DyCuS$_{2}$ in P3m1 | vdW-DF3-opt2 (remark: 4f moments left out) | magnetic moment 0.0 μB/atom
CsCrCl$_{3}$ (cesium chromium trichloride) in Pm-3m | r²SCAN+U+rVV10 | magnetic moment 0.8 μB/atom
PtSeS in P3m1 | r²SCAN+rVV10 | magnetic moment 0.0 μB/atom
KI in Fm-3m | DFT (r2SCAN) | magnetic moment 0.0 μB/atom
Th$_{6}$Bi$_{2}$Sb in I4/mmm | r²SCAN+rVV10 | magnetic moment 0.0 μB/atom
AgSrF4 in I4/mcm | DFT (r2SCAN) | magnetic moment 0.0 μB/atom
C20Sb3O2F5 in P-1 | r²SCAN+rVV10 | magnetic moment 0.0 μB/atom
Hf$_{2}$CuZn in Fm-3m | DFT (r2SCAN) | magnetic moment 0.2 μB/atom
CaIr$_{2}$Si$_{2}$ in I4/mmm | DFT (r2SCAN) | magnetic moment 0.0 μB/atom
FeCl3 in Cm | DFT (r2SCAN) | magnetic moment 0.0 μB/atom
cubic double perovskite Sr$_{2}$CrNbO$_{6}$ | r²SCAN+rVV10 | magnetic moment 0.0 μB/atom
CsBaPS$_{4}$ in P2$_{1}$/m | DFT (PBE) | magnetic moment 0.0 μB/atom